Calculated properties

Formula & Space group & System & Functional & Remark & Result & lab value \\
\hline
Ru$_7$Pt & P$\bar{6}$m2 & - & vdW-DF2 & - & average DOS within approximately ±0.2 eV of the Fermi level 1.038 states/eV per atom & - \\
BNbO4 & F-43m & - & LDA & - & mean high-frequency relative permittivity 2.864; polarization-averaged long-wavelength refractive index 1.692; Δn (n$_e$ − n$_o$) 0.000 & - \\
LuBiO$_3$ & R$\bar{3}$ & P = 4 GPa & PBE0 & - & calculated E$_g$ (direct) 4.300 eV & - \\
Nb3CON & Imm2 & - & MACE-MPA-0 (machine-learned potential) & doubtful: it relaxed to a cell whose proportions differ from the given one's by over 8% & G$_{VRH}$ 75.74 GPa; isotropic Young's modulus in the Voigt–Reuss–Hill (VRH) scheme 205.6 GPa; highest zone-center phonon frequency of the computed cell 554.4 1/cm; ΔH$_{mix}$ relative to Nb$_3$CN$_2$ (Amm2) and Nb$_3$CO$_2$ (Amm2) 55.28 meV atom⁻¹; polycrystalline Poisson's ratio ν (Hill average) 0.357; longitudinal sound velocity v$_l$ (polycrystalline) 6.710 km/s & - \\
Ru$_2$Pt$_3$ & R$\bar{3}$m & ε$_{biax}$ = +0.8% in the (0001) plane & r2SCAN & - & a-axis length 2.746 Å; lattice constant c 33.87 Å; mass density 17.73 g/cm3; mean nearest-neighbour (NN) spacing 2.681 Å; smallest first-neighbour distance of platinum 2.746 Å; longest Pt–neighbour distance in the first coordination sphere 2.846 Å & - \\
Mg$_2$PdH$_4$ & I4/mmm & - & HSE06 & - & heat of formation -0.26 eV/atom & - \\
cadmium orthosilicate & C2/m & - & PBEsol & - & cell volume per atom 10.8 Å³ per atom & - \\
CuNbO3 & C2/m & -3% biaxial strain in the (100) plane & r2SCAN & doubtful & mean high-frequency relative permittivity 5.978; polarization-averaged long-wavelength refractive index 2.445 & - \\
B$_2$CS & I$\bar{4}$2d & - & DD-r2SCANH & - & calculated energy band gap 2.41 eV & - \\
TaMoS$_3$Te & P3m1 & ε$_{biax}$ = -1% in the (0001) plane & r2SCAN+rVV10 & - & calculated energy band gap 0.00 eV & - \\
MoPd$_4$ & R$\bar{3}$m & ε$_{biax}$ = -0.75% in the (0001) plane & MEAM (force field) & - & E$_{strain}$ 1.519 meV atom⁻¹; ⟨σ$_∥$⟩ (tension positive) -2.220 GPa & - \\
Cd$_2$SiSeS$_3$ & P1 & - & PET-OMAD-S (machine-learned potential) & - & heat of formation -0.61 eV/atom & - \\
Sr2CdSe3 & Immm & - & PBEsol & - & directionally averaged hole effective mass (harmonic mean) 0.541 m_e; G$_{VRH}$ 23.32 GPa; isotropic Young's modulus in the Voigt–Reuss–Hill (VRH) scheme 60.60 GPa; polycrystalline Poisson's ratio ν (Hill average) 0.300; longitudinal sound velocity v$_l$ (polycrystalline) 3.913 km/s & - \\
HfCuCd & P4/nmm & - & HSE06 & - & average DOS within approximately ±0.2 eV of the Fermi level 0.620 states/eV per atom & - \\
AgZnAlTe$_3$ & Cm & - & PBEsol & - & Debye temperature (elastic) 201.4 K & - \\
Ti$_2$PdAl$_8$ & P4/mmm & - & PBEsol & - & room-temperature resistivity 32.0 micro-ohm cm & - \\
RuPt & I4$_1$/amd & - & LDA & - & calculated energy band gap 0.00 eV & - \\
lanthanum scandate & P6$_3$/mmc & - & HSE06 & - & a-axis length 3.749 Å; lattice constant c 12.31 Å; mass density 5.136 g/cm3; mean nearest-neighbour (NN) spacing 2.127 Å & LaScO3 (perovskite, Pnma): density = 5.786 g/cm³ (from unit-cell volume) \\
MoTiSiGe3 & C2 & - & r2SCAN & without LO-TO splitting & highest Γ-point phonon frequency 351 1/cm & - \\
gallium phosphide & P4$_2$/mnm & - & r2SCAN+D3(BJ) & - & static k value 10.7 & GaP (cubic, F-43m): static permittivity = 11.1 \\
NbAgCo$_3$Ni & R3m & ε$_{biax}$ = +1.5% in the (0001) plane & r2SCAN & without LO-TO splitting & highest Γ-point phonon frequency 357 1/cm & - \\
La$_2$InSn$_3$Al$_4$ & Amm2 & - & MACE-MPA-0 (machine-learned potential) & - & heat of formation -0.22 eV/atom & - \\
ordered Zr$_{0.25}$Hf$_{0.75}$N & I4/mmm & - & PET-MAD-S 1.6 (machine-learned potential) & without LO-TO splitting & highest Γ-point phonon frequency 514 1/cm & - \\
Ir$_2$RhAl$_3$ & Cmmm & ε$_{biax}$ = +1% in the (001) plane & MACE-MPA-0 (machine-learned potential) & - & lowest optical-branch frequency at the BZ center (negative for an imaginary mode) 98.30 1/cm & - \\